Computed values

* MoNi (#129), keeping the TaNi lattice: DFT-HSE06 (remark: without LO-TO splitting) highest Γ-point phonon frequency 177 cm-1
* Ti3VC3N (#38): SevenNet-l3i5 (machine-learned potential) compression modulus 258 GPa
* Cd3Zn2S3Se2 (#160): DFT-PBEsol E_form -0.64 eV per atom
* LaCuS2 (#156), [0001]–[1-100] shear strain: +1.5%: DFT-PBEsol strain-induced change in total energy 0.326 meV per atom, shearing stress (τ) 0.323 GPa
* MgO2 (Pa-3), +3% uniaxial strain along [001]: MACE-MPA-0 (machine-learned potential) minimum optical phonon frequency ω_min at the Γ point (imaginary modes negative) 178.4 cm-1
* BaCd3O4 (Cmmm): DFT-HSE06 mean atomic volume 18.1 A^3/atom
* Pd5SnGe (P4/mmm): DFT-PBEsol minimum optical phonon frequency ω_min at the Γ point (imaginary modes negative) 89.85 cm-1, ab-plane electron-phonon resistivity at 300 K 12.65 uOhm cm, phonon-limited electrical resistivity ρc at 300 K 10.27 uOhm cm, electron-phonon coupling strength λ 0.113, conduction-electron mean free path at 300 K 26.40 nm
* Cu2GeSe2Te (#44): DFT-r2SCAN a 4.068 Å, cell length b 11.94 Å, length of lattice vector c 5.731 Å, density 5.792 g/cm³, average nearest-neighbor distance ⟨dNN⟩ 2.426 Å
* KLaTe2 (#166): PET-OMAD-S (machine-learned potential) compression modulus 25 GPa
* MgLuNi2P2 (#164): DFT-r2SCAN near-Fermi-level density of states (DOS, window half-width ≈ 0.2 eV) 0.358 states/eV per atom, intraband plasma frequency ωp (isotropic average) 4.218 eV, basal-plane Drude plasma energy ħω_p 5.078 eV, unscreened plasma frequency along c 1.347 eV, mean ρ0 × λ over crystal directions 18.15 10⁻¹⁶ Ω m², in-plane ρ0 × λ (⊥ c) 12.94 10⁻¹⁶ Ω m²
* Ta2Mo2CN3 (#6): PBEsol+DMFT largest local d moment surviving at long times in the paramagnet 0.076 μB, largest instantaneous d-shell magnetic moment 1.678 μB, mass enhancement m*/m 1.073
* TlAgS (#187): DFT-r2SCAN mean atomic volume 24.4 A^3/atom